Simulation summary

Formula	Symmetry	Theory	B$_{0}$ [GPa]
AlB$_{2}$PAs$_{2}$	Imm2, No. 44	DFT-PBEsol	116
Ca3HfTi2Ir3Ga3	Imm2	PET-OMat-S+D3(BJ) (machine-learned potential)	131
Ca$_{6}$NiRhCu$_{2}$	Pm, No. 6	PET-OMat-S (machine-learned potential)	36
IrNi$_{5}$	Cm, No. 8	PET-OMat-S (machine-learned potential)	215
Sc$_{3}$NiZn$_{2}$	P2/m, No. 10	DFT-PBEsol	93
Hf4GaSnN2	P-6m2	DFT-PBEsol	166
CsRbAuP	Ama2, No. 40	DFT-r2SCAN	20
Sn$_{2}$GeTe$_{2}$Se$_{2}$	C2/m, No. 12	DFT (LDA)	52
AgSbO2	P21/m	DFT-r2SCAN	35
MgHgZnS$_{3}$	Imm2, No. 44	DFT-PBEsol	65
InAlPSb	P3m1, No. 156	DFT-PBEsol	56
LaAgCuGe$_{2}$	I-4m2, No. 119	SevenNet-0 (machine-learned potential)	84